DFT results

Measurements on ZrMo2 (Fd-3m) find a shear modulus of 66.1 GPa (C15 Laves, polycrystal, sample with 5% Mo, corrected for porosity, ultrasonic pulse-echo). According to r2SCAN+rVV10, C15 ZrMo2 has a G_iso of 61.8 GPa, an E_iso of 168 GPa, a polycrystalline Poisson's ratio ν of 0.360, a c11 of 271 GPa, a c12 of 164 GPa and a c13 of 164 GPa.

Experiment gives CdTe (F-43m) a shear modulus of 14.2 GPa, a Young's modulus of 38.4 GPa, a Poisson's ratio of 0.41 (zincblende), a C11 of 53.3 GPa (zinc blende) and a C12 of 36.81 GPa (zincblende, 298 K). At the r2SCAN level, zinc-blende CdTe (space group F-43m, cubic) shows a G_iso of 14.3 GPa, an E_iso of 38.4 GPa, a polycrystalline Poisson's ratio ν of 0.342, a c11 of 51.8 GPa, a c12 of 34.8 GPa and a c13 of 34.8 GPa.